Relaxed structures from a DFT study of Ni on Au's site at the 1/2⟨110⟩ edge dislocation in Au (Fm-3m)

They can include metastable forms and reference structures, such as a clean host or a free molecule. Learned potentials proposed many of the starting structures, and made any amorphous part.

The defect in the dipole's cell (Au743Ni), relaxed in PBEsol with the first 502 atoms held:
744
Lattice="45.2454 0 0 0.075 28.1256 2.5003 0 0 10.0012" pbc="T T T"
Au 23.876 1.319 0.722
Au 17.816 1.442 0.676
Au 20.855 1.407 0.688
Au 36.059 7.801 0.727
Au 38.954 7.782 0.73
Au 41.85 7.791 0.73
Au 44.748 7.834 0.726
Au 2.397 7.917 0.72
Au 30.279 7.947 0.721
Au 33.164 7.853 0.723
Au 5.265 8.04 0.729
Au 27.429 8.082 0.746
Au 32.926 0.916 0.844
Au 29.917 1.037 0.81
Au 26.898 1.184 0.766
Au 8.085 8.195 0.786
Au 24.631 8.24 0.828
Au 35.927 0.839 0.863
Au 38.932 0.809 0.869
Au 41.935 0.827 0.868
Au 44.934 0.892 0.854
Au 10.857 8.327 0.906
Au 21.872 8.342 0.965
Au 19.122 8.338 1.106
Au 13.607 8.359 1.054
Au 16.362 8.323 1.15
Au 13.216 3.692 1.431
Au 16.287 3.703 1.404
Au 19.368 3.695 1.414
Au 7.133 3.493 1.539
Au 25.469 3.533 1.517
Au 10.166 3.622 1.484
Au 22.427 3.647 1.46
Au 37.453 3.122 1.637
Au 40.42 3.116 1.639
Au 1.121 3.234 1.616
Au 34.482 3.171 1.627
Au 43.388 3.154 1.634
Au 31.498 3.261 1.604
Au 4.117 3.352 1.584
Au 28.494 3.389 1.567
Au 40.397 10.148 1.553
Au 0.866 10.234 1.57
Au 34.683 10.187 1.561
Au 37.539 10.153 1.553
Au 43.256 10.17 1.56
Au 31.834 10.263 1.575
Au 29.002 10.393 1.602
Au 26.188 10.561 1.65
Au 31.97 17.425 1.588
Au 23.378 10.706 1.72
Au 29.161 17.584 1.653
Au 26.344 17.747 1.695
Au 20.657 17.926 1.733
Au 23.508 17.863 1.718
Au 17.758 10.766 1.849
Au 20.563 10.766 1.799
Au 14.734 5.961 2.128
Au 17.836 5.956 2.11
Au 38.998 19.779 2.141
Au 11.62 5.932 2.216
Au 20.948 5.943 2.174
Au 41.756 19.746 2.212
Au 36.24 19.755 2.214
Au 27.104 5.74 2.337
Au 8.536 5.837 2.303
Au 24.056 5.868 2.272
Au 38.944 5.437 2.425
Au 33.065 5.519 2.405
Au 36.009 5.46 2.419
Au 41.877 5.451 2.424
Au 44.818 5.5 2.414
Au 2.53 5.586 2.391
Au 30.101 5.614 2.378
Au 5.511 5.705 2.356
Au 36.143 12.547 2.391
Au 38.978 12.531 2.381
Au 41.815 12.536 2.389
Au 33.307 12.6 2.413
Au 44.653 12.575 2.41
Au 30.476 12.711 2.441
Au 33.491 19.775 2.359
Au 22.379 27.209 2.439
Au 19.377 27.273 2.427
Au 27.656 12.873 2.475
Au 24.837 13.035 2.514
Au 30.725 19.9 2.486
Au 28.402 26.956 2.511
Au 25.385 27.099 2.469
Au 22.01 13.134 2.558
Au 19.182 13.169 2.596
Au 27.915 20.058 2.553
Au 25.055 20.183 2.568
Au 22.166 20.265 2.566
Au 34.444 26.711 2.595
Au 37.478 26.663 2.615
Au 40.525 26.657 2.618
Au 43.558 26.692 2.604
Au 31.423 26.814 2.557
Au 25.387 1.255 3.243
Au 16.292 1.444 3.176
Au 19.338 1.43 3.18
Au 22.366 1.37 3.203
Au 34.611 7.822 3.225
Au 37.507 7.788 3.229
Au 40.402 7.783 3.231
Au 43.299 7.808 3.229
Au 0.952 7.87 3.223
Au 31.719 7.895 3.221
Au 3.836 7.973 3.221
Au 28.848 8.009 3.228
Au 6.682 8.115 3.25
Au 37.576 14.929 3.191
Au 40.396 14.923 3.191
Au 43.222 14.935 3.221
Au 34.75 14.954 3.222
Au 1.189 0.941 3.341
Au 31.423 0.972 3.329
Au 28.408 1.109 3.289
Au 26.023 8.162 3.279
Au 9.475 8.27 3.34
Au 31.921 15.035 3.265
Au 29.1 15.185 3.305
Au 26.282 15.355 3.34
Au 37.429 0.818 3.367
Au 40.434 0.812 3.369
Au 34.427 0.872 3.356
Au 43.435 0.854 3.363
Au 23.248 8.304 3.393
Au 20.619 15.545 3.396
Au 23.454 15.48 3.37
Au 26.699 22.46 3.42
Au 20.78 22.63 3.375
Au 23.728 22.563 3.391
Au 12.233 8.358 3.48
Au 20.498 8.352 3.541
Au 32.772 22.21 3.542
Au 29.707 22.328 3.465
Au 14.983 8.34 3.616
Au 17.743 8.322 3.647
Au 35.89 22.15 3.642
Au 38.996 22.143 3.688
Au 42.1 22.137 3.65
Au 14.748 3.701 3.913
Au 17.829 3.701 3.905
Au 20.9 3.68 3.934
Au 38.993 17.333 3.942
Au 26.984 3.461 4.044
Au 23.95 3.597 3.988
Au 11.689 3.666 3.956
Au 36.191 17.332 3.975
Au 41.794 17.321 3.974
Au 33.377 17.372 4.049
Au 35.969 3.141 4.133
Au 38.937 3.113 4.139
Au 41.903 3.13 4.138
Au 32.992 3.211 4.118
Au 44.876 3.189 4.128
Au 2.616 3.289 4.102
Au 29.999 3.321 4.088
Au 5.622 3.421 4.063
Au 38.968 10.148 4.053
Au 33.257 10.219 4.068
Au 36.11 10.166 4.057
Au 41.827 10.155 4.056
Au 44.685 10.196 4.064
Au 2.288 10.285 4.078
Au 30.415 10.321 4.086
Au 27.593 10.475 4.123
Au 30.565 17.499 4.123
Au 24.784 10.642 4.183
Au 27.755 17.67 4.177
Au 24.928 17.812 4.209
Au 22.084 17.901 4.227
Au 28.315 24.678 4.233
Au 25.305 24.813 4.193
Au 22.317 24.912 4.167
Au 21.971 10.748 4.261
Au 19.159 10.769 4.331
Au 34.391 24.435 4.345
Au 31.345 24.536 4.287
Au 16.359 10.767 4.351
Au 37.457 24.402 4.385
Au 40.539 24.396 4.389
Au 43.604 24.415 4.355
Au 16.286 5.958 4.608
Au 19.389 5.955 4.633
Au 22.508 5.913 4.725
Au 13.179 5.955 4.667
Au 37.617 19.772 4.662
Au 40.378 19.768 4.66
Au 7.017 5.772 4.833
Au 25.588 5.808 4.809
Au 10.07 5.893 4.764
Au 34.866 19.752 4.785
Au 37.477 5.444 4.924
Au 40.41 5.44 4.926
Au 1.049 5.539 4.904
Au 34.539 5.485 4.914
Au 43.346 5.471 4.921
Au 4.016 5.642 4.875
Au 31.586 5.562 4.893
Au 28.608 5.674 4.86
Au 37.561 12.536 4.884
Au 40.396 12.53 4.883
Au 43.234 12.549 4.899
Au 31.89 12.647 4.927
Au 34.725 12.567 4.901
Au 32.112 19.827 4.929
Au 20.878 27.247 4.931
Au 29.065 12.788 4.957
Au 26.247 12.959 4.994
Au 23.424 13.094 5.036
Au 29.327 19.981 5.028
Au 29.913 26.883 5.034
Au 26.892 27.03 4.989
Au 23.88 27.16 4.952
Au 20.595 13.158 5.079
Au 26.49 20.126 5.065
Au 23.612 20.23 5.068
Au 20.719 20.291 5.065
Au 35.959 26.681 5.108
Au 39.002 26.655 5.119
Au 42.045 26.668 5.114
Au 32.934 26.756 5.078
Au 23.876 1.319 5.722
Au 17.816 1.442 5.676
Au 20.855 1.407 5.689
Au 36.059 7.801 5.728
Au 38.954 7.782 5.73
Au 41.85 7.791 5.731
Au 44.748 7.834 5.727
Au 2.397 7.917 5.721
Au 30.279 7.947 5.722
Au 33.164 7.853 5.723
Au 5.265 8.04 5.729
Au 27.429 8.082 5.746
Au 36.164 14.937 5.704
Au 38.986 14.925 5.687
Au 41.808 14.925 5.704
Au 33.335 14.985 5.743
Au 32.926 0.916 5.845
Au 29.917 1.037 5.81
Au 26.898 1.184 5.767
Au 8.085 8.195 5.787
Au 24.631 8.24 5.829
Au 30.51 15.104 5.785
Au 27.692 15.272 5.823
Au 35.927 0.839 5.863
Au 38.932 0.809 5.869
Au 41.935 0.827 5.868
Au 44.934 0.892 5.855
Au 10.857 8.327 5.907
Au 24.869 15.425 5.856
Au 22.037 15.52 5.884
Au 28.197 22.396 5.94
Au 25.21 22.516 5.904
Au 22.252 22.601 5.881
Au 21.872 8.342 5.966
Au 31.232 22.263 5.999
Au 19.122 8.338 6.106
Au 13.607 8.359 6.054
Au 34.329 22.172 6.093
Au 16.362 8.323 6.15
Au 37.445 22.144 6.176
Au 40.547 22.138 6.18
Au 13.216 3.692 6.431
Au 16.287 3.703 6.404
Au 19.368 3.695 6.415
Au 7.133 3.493 6.54
Au 25.469 3.533 6.517
Au 10.166 3.622 6.485
Au 22.427 3.648 6.46
Au 34.785 17.342 6.51
Au 37.594 17.333 6.451
Au 40.392 17.327 6.451
Au 37.453 3.122 6.637
Au 40.42 3.116 6.64
Au 1.121 3.234 6.617
Au 34.482 3.171 6.628
Au 43.388 3.154 6.635
Au 31.498 3.261 6.605
Au 4.117 3.352 6.585
Au 28.494 3.389 6.568
Au 40.397 10.148 6.554
Au 0.866 10.234 6.57
Au 34.683 10.187 6.562
Au 37.539 10.153 6.554
Au 43.256 10.17 6.56
Au 31.834 10.263 6.576
Au 29.002 10.393 6.602
Au 26.188 10.561 6.65
Au 31.97 17.425 6.588
Au 23.378 10.706 6.721
Au 29.161 17.584 6.653
Au 26.344 17.747 6.696
Au 20.657 17.926 6.733
Au 23.508 17.863 6.719
Au 26.807 24.749 6.711
Au 20.829 24.947 6.661
Au 23.809 24.867 6.678
Au 17.758 10.766 6.85
Au 20.563 10.766 6.8
Au 32.866 24.478 6.816
Au 29.828 24.605 6.759
Au 35.921 24.412 6.869
Au 38.999 24.397 6.892
Au 42.075 24.399 6.876
Au 14.734 5.961 7.129
Au 17.836 5.956 7.11
Au 38.998 19.779 7.141
Au 11.62 5.933 7.217
Au 20.948 5.943 7.175
Au 41.756 19.746 7.212
Au 36.24 19.755 7.215
Au 27.104 5.74 7.338
Au 8.536 5.837 7.304
Au 24.056 5.868 7.272
Au 38.944 5.437 7.426
Au 33.065 5.519 7.405
Au 36.009 5.46 7.42
Au 41.877 5.451 7.425
Au 44.818 5.5 7.414
Au 2.53 5.586 7.392
Au 30.101 5.614 7.378
Au 5.511 5.705 7.356
Au 36.143 12.547 7.391
Au 38.978 12.531 7.381
Au 41.815 12.536 7.39
Au 33.307 12.6 7.414
Au 44.653 12.575 7.411
Au 30.476 12.711 7.442
Au 33.491 19.775 7.36
Au 22.379 27.209 7.44
Au 19.377 27.273 7.427
Au 27.656 12.873 7.475
Au 24.837 13.035 7.515
Au 30.725 19.9 7.486
Au 28.402 26.956 7.511
Au 25.385 27.099 7.47
Au 22.01 13.134 7.559
Au 19.182 13.169 7.597
Au 27.915 20.058 7.553
Au 25.055 20.183 7.569
Au 22.166 20.265 7.567
Au 34.444 26.711 7.596
Au 37.478 26.663 7.616
Au 40.525 26.657 7.619
Au 43.558 26.692 7.604
Au 31.423 26.814 7.557
Au 25.387 1.255 8.244
Au 16.292 1.444 8.177
Au 19.338 1.43 8.18
Au 22.366 1.37 8.203
Au 34.611 7.822 8.226
Au 37.507 7.788 8.23
Au 40.402 7.783 8.231
Au 43.299 7.808 8.229
Au 0.952 7.87 8.224
Au 31.719 7.895 8.221
Au 3.836 7.973 8.222
Au 28.848 8.009 8.229
Au 37.576 14.929 8.192
Au 40.396 14.923 8.192
Au 43.222 14.935 8.222
Au 34.75 14.954 8.223
Au 1.189 0.941 8.341
Au 31.423 0.972 8.329
Au 28.408 1.109 8.289
Au 6.682 8.115 8.25
Au 26.023 8.162 8.279
Au 9.475 8.27 8.34
Au 31.921 15.035 8.265
Au 29.1 15.185 8.305
Au 26.282 15.355 8.34
Au 37.429 0.818 8.367
Au 40.434 0.812 8.37
Au 34.427 0.872 8.356
Au 43.435 0.854 8.364
Au 23.248 8.304 8.393
Au 20.619 15.545 8.397
Au 23.454 15.48 8.37
Au 26.699 22.46 8.421
Au 20.78 22.63 8.375
Au 23.728 22.563 8.391
Au 12.233 8.358 8.481
Au 20.498 8.352 8.541
Au 32.772 22.21 8.542
Au 29.707 22.328 8.466
Au 14.983 8.34 8.616
Au 17.743 8.322 8.647
Au 35.89 22.15 8.642
Au 38.996 22.143 8.689
Au 42.1 22.137 8.651
Au 14.749 3.701 8.913
Au 17.829 3.701 8.905
Au 20.9 3.68 8.934
Au 38.993 17.333 8.942
Au 26.984 3.461 9.044
Au 23.95 3.597 8.989
Au 11.689 3.666 8.957
Au 36.191 17.332 8.975
Au 41.794 17.321 8.975
Au 35.969 3.141 9.134
Au 38.937 3.113 9.139
Au 41.903 3.13 9.139
Au 32.992 3.211 9.118
Au 44.876 3.189 9.128
Au 2.616 3.289 9.102
Au 29.999 3.321 9.088
Au 5.622 3.421 9.064
Au 38.968 10.148 9.053
Au 33.257 10.219 9.068
Au 36.11 10.166 9.057
Au 41.827 10.155 9.056
Au 44.685 10.196 9.065
Au 2.288 10.285 9.078
Au 30.415 10.321 9.087
Au 27.593 10.475 9.123
Au 33.377 17.372 9.05
Au 30.565 17.499 9.123
Au 24.784 10.642 9.183
Au 27.755 17.67 9.177
Au 24.928 17.812 9.209
Au 22.084 17.901 9.227
Au 28.315 24.678 9.234
Au 25.305 24.813 9.193
Au 22.317 24.912 9.168
Au 21.971 10.748 9.261
Au 19.159 10.769 9.332
Au 34.391 24.435 9.345
Au 31.345 24.536 9.287
Au 16.359 10.767 9.352
Au 37.457 24.402 9.386
Au 40.539 24.396 9.389
Au 43.604 24.415 9.355
Au 16.286 5.958 9.609
Au 19.389 5.955 9.633
Au 22.508 5.913 9.726
Au 13.179 5.955 9.667
Au 37.617 19.772 9.662
Au 40.378 19.768 9.66
Au 7.017 5.772 9.833
Au 25.588 5.808 9.81
Au 10.07 5.893 9.765
Au 34.866 19.752 9.786
Au 37.477 5.444 9.924
Au 40.41 5.44 9.926
Au 1.049 5.539 9.905
Au 34.539 5.485 9.914
Au 43.346 5.471 9.921
Au 4.016 5.642 9.875
Au 31.586 5.562 9.893
Au 28.608 5.674 9.86
Au 37.561 12.536 9.884
Au 40.396 12.53 9.884
Au 43.234 12.549 9.9
Au 31.89 12.647 9.928
Au 34.725 12.567 9.902
Au 32.112 19.827 9.929
Au 20.878 27.247 9.932
Au 29.065 12.788 9.958
Au 26.247 12.959 9.995
Au 23.424 13.094 10.037
Au 29.327 19.981 10.028
Au 29.913 26.883 10.034
Au 26.892 27.03 9.989
Au 23.88 27.16 9.953
Au 20.595 13.158 10.08
Au 26.49 20.126 10.065
Au 23.612 20.23 10.069
Au 20.719 20.291 10.066
Au 35.959 26.681 10.109
Au 39.002 26.655 10.119
Au 42.045 26.668 10.114
Au 32.934 26.756 10.078
Au 36.164 14.937 10.705
Au 38.986 14.925 10.688
Au 41.808 14.925 10.704
Au 33.335 14.985 10.744
Au 30.51 15.104 10.786
Au 27.692 15.272 10.824
Au 24.869 15.425 10.856
Au 22.037 15.52 10.884
Au 28.197 22.396 10.941
Au 25.21 22.516 10.904
Au 22.252 22.601 10.882
Au 31.232 22.263 10.999
Au 34.329 22.172 11.094
Au 37.445 22.144 11.176
Au 40.547 22.138 11.18
Au 34.785 17.342 11.511
Au 37.594 17.333 11.451
Au 40.392 17.327 11.451
Au 26.807 24.749 11.712
Au 20.829 24.947 11.661
Au 23.809 24.867 11.679
Au 32.866 24.478 11.817
Au 29.828 24.605 11.759
Au 35.921 24.412 11.87
Au 38.999 24.397 11.892
Au 42.075 24.399 11.877
Au 8.726 1.281 0.744
Au 11.741 1.386 0.703
Au 14.768 1.435 0.679
Au 2.694 1 0.823
Au 5.708 1.14 0.785
Au 3.706 10.35 1.588
Au 6.526 10.513 1.625
Au 0.773 17.394 1.589
Au 9.334 10.677 1.688
Au 3.582 17.543 1.658
Au 6.392 17.706 1.704
Au 9.226 17.895 1.684
Au 12.084 17.913 1.736
Au 14.938 17.95 1.742
Au 17.797 17.952 1.742
Au 12.146 10.768 1.767
Au 14.958 10.775 1.835
Au 2.243 12.672 2.435
Au 44.512 19.751 2.356
Au 13.363 27.251 2.43
Au 16.369 27.286 2.425
Au 5.066 12.826 2.463
Au 7.883 13.002 2.498
Au 10.706 13.127 2.539
Au 2.037 19.862 2.486
Au 7.724 20.153 2.527
Au 10.548 20.243 2.525
Au 4.358 26.91 2.525
Au 7.371 27.054 2.491
Au 10.37 27.173 2.457
Au 13.537 13.171 2.583
Au 16.361 13.176 2.607
Au 4.854 20.018 2.555
Au 13.458 20.297 2.563
Au 16.365 20.318 2.564
Au 19.267 20.308 2.564
Au 1.335 26.78 2.569
Au 10.234 1.341 3.223
Au 13.253 1.418 3.189
Au 4.198 1.07 3.306
Au 7.217 1.214 3.266
Au 0.808 15.004 3.264
Au 3.632 15.142 3.305
Au 6.45 15.314 3.338
Au 9.273 15.474 3.355
Au 12.108 15.538 3.39
Au 14.945 15.568 3.411
Au 17.782 15.569 3.413
Au 6.069 22.414 3.429
Au 9.018 22.533 3.421
Au 11.95 22.6 3.375
Au 14.898 22.649 3.367
Au 17.838 22.658 3.368
Au 3.05 22.288 3.476
Au 45.218 22.182 3.556
Au 8.648 3.561 4.014
Au 44.61 17.347 4.05
Au 5.118 10.427 4.104
Au 2.18 17.461 4.128
Au 7.93 10.599 4.154
Au 10.739 10.733 4.227
Au 4.99 17.63 4.187
Au 7.812 17.791 4.199
Au 10.65 17.892 4.213
Au 13.505 17.94 4.242
Au 19.227 17.943 4.239
Au 16.366 17.954 4.245
Au 4.443 24.634 4.245
Au 7.447 24.772 4.22
Au 10.432 24.88 4.189
Au 13.399 24.949 4.157
Au 16.37 24.981 4.153
Au 19.341 24.969 4.156
Au 13.554 10.778 4.307
Au 1.411 24.5 4.299
Au 43.135 19.735 4.782
Au 0.827 12.617 4.923
Au 3.656 12.744 4.949
Au 0.647 19.795 4.927
Au 11.87 27.223 4.943
Au 14.867 27.276 4.926
Au 17.872 27.285 4.925
Au 6.475 12.915 4.982
Au 9.293 13.072 5.018
Au 3.434 19.941 5.031
Au 2.845 26.843 5.047
Au 5.861 26.989 5.009
Au 8.871 27.121 4.977
Au 12.121 13.155 5.064
Au 14.949 13.177 5.1
Au 17.77 13.174 5.106
Au 6.274 20.09 5.072
Au 9.133 20.202 5.077
Au 12.008 20.277 5.07
Au 14.915 20.312 5.066
Au 17.818 20.317 5.065
Au 45.071 26.727 5.088
Au 8.725 1.281 5.745
Au 11.741 1.386 5.705
Au 14.77 1.436 5.681
Au 44.639 14.961 5.744
Au 2.692 1.002 5.825
Au 5.708 1.141 5.787
Au 2.223 15.066 5.786
Au 5.043 15.23 5.825
Au 7.86 15.397 5.849
Au 10.689 15.509 5.875
Au 13.525 15.562 5.905
Au 16.362 15.572 5.915
Au 19.199 15.561 5.907
Au 7.541 22.472 5.939
Au 10.493 22.568 5.91
Au 13.434 22.634 5.87
Au 19.308 22.649 5.871
Au 16.371 22.66 5.867
Au 1.519 22.228 6.012
Au 4.556 22.354 5.951
Au 43.662 22.15 6.106
Au 43.203 17.325 6.511
Au 3.707 10.351 6.589
Au 6.526 10.513 6.627
Au 0.776 17.394 6.591
Au 9.334 10.677 6.69
Au 3.589 17.545 6.661
Au 6.407 17.719 6.705
Au 9.23 17.839 6.71
Au 12.068 17.927 6.738
Au 14.932 17.953 6.745
Au 17.796 17.953 6.744
Au 5.943 24.709 6.731
Au 8.942 24.82 6.71
Au 11.92 24.924 6.672
Au 14.888 24.973 6.656
Au 17.857 24.982 6.655
Au 12.146 10.769 6.769
Au 14.958 10.776 6.836
Au 45.132 24.449 6.828
Au 2.925 24.566 6.773
Au 2.243 12.673 7.436
Au 44.512 19.751 7.358
Au 13.369 27.257 7.435
Au 16.371 27.288 7.425
Au 5.067 12.828 7.465
Au 7.883 13.005 7.501
Au 10.705 13.13 7.543
Au 2.037 19.863 7.489
Au 4.351 26.916 7.53
Au 7.369 27.055 7.492
Au 10.37 27.174 7.459
Au 13.534 13.176 7.586
Au 16.36 13.178 7.608
Au 4.851 20.02 7.564
Au 7.719 20.15 7.623
Au 10.546 20.246 7.623
Au 13.458 20.301 7.572
Au 16.365 20.319 7.566
Au 19.267 20.307 7.565
Au 1.333 26.781 7.57
Au 10.233 1.339 8.223
Au 13.251 1.416 8.189
Au 4.2 1.068 8.306
Au 7.218 1.213 8.266
Au 0.81 15.005 8.265
Au 3.636 15.145 8.306
Au 6.456 15.329 8.341
Au 9.272 15.479 8.368
Au 12.101 15.556 8.394
Au 14.942 15.572 8.412
Au 17.781 15.57 8.414
Au 6.042 22.424 8.437
Au 9.02 22.482 8.445
Au 11.973 22.615 8.381
Au 14.905 22.652 8.371
Au 17.839 22.659 8.369
Au 3.042 22.289 8.484
Au 45.22 22.181 8.557
Au 8.648 3.561 9.014
Au 5.118 10.427 9.105
Au 44.612 17.348 9.05
Au 2.185 17.463 9.128
Au 7.93 10.601 9.155
Au 10.739 10.736 9.228
Au 5.002 17.637 9.187
Au 7.834 17.835 9.228
Au 10.626 17.934 9.241
Au 13.495 17.946 9.242
Au 19.226 17.944 9.239
Au 16.362 17.956 9.244
Au 7.451 24.762 9.213
Au 10.427 24.866 9.186
Au 13.406 24.955 9.165
Au 16.373 24.984 9.156
Au 19.341 24.969 9.157
Au 13.553 10.78 9.307
Au 1.407 24.502 9.302
Au 4.436 24.639 9.254
Au 43.135 19.735 9.783
Au 0.827 12.617 9.923
Au 3.656 12.744 9.949
Au 0.651 19.795 9.928
Au 11.866 27.217 9.944
Au 14.869 27.278 9.93
Au 17.874 27.286 9.926
Au 6.475 12.918 9.981
Au 9.293 13.079 10.02
Au 3.447 19.942 10.034
Au 5.865 26.984 10.01
Au 8.872 27.118 9.974
Au 12.12 13.162 10.064
Au 14.949 13.177 10.099
Au 17.77 13.174 10.106
Au 6.32 20.091 10.074
Ni 9.13 20.198 10.072
Au 11.966 20.277 10.072
Au 14.905 20.313 10.066
Au 17.816 20.317 10.065
Au 45.069 26.728 10.089
Au 2.842 26.845 10.051
Au 44.639 14.961 10.743
Au 2.222 15.065 10.786
Au 5.041 15.229 10.822
Au 7.862 15.41 10.85
Au 10.686 15.526 10.876
Au 13.527 15.558 10.901
Au 16.364 15.571 10.915
Au 19.2 15.561 10.907
Au 7.581 22.441 10.901
Au 10.454 22.518 10.875
Au 13.421 22.628 10.874
Au 19.308 22.648 10.871
Au 16.368 22.659 10.869
Au 1.517 22.229 11.016
Au 4.57 22.353 10.955
Au 43.66 22.15 11.106
Au 43.202 17.325 11.51
Au 5.963 24.695 11.726
Au 8.944 24.82 11.698
Au 11.904 24.904 11.666
Au 14.883 24.97 11.657
Au 17.856 24.981 11.656
Au 45.132 24.45 11.83
Au 2.929 24.564 11.774
